{"formula": "cobalt nickel silicide CoNiSi2", "sg": "Pmn21, #31", "case": "lattice fixed to that of PtNiSi2", "xc": "DFT (r2SCAN)", "electronic DOS in a window of about ±0.2 eV centered on the Fermi energy [states/eV per atom]": 0.341}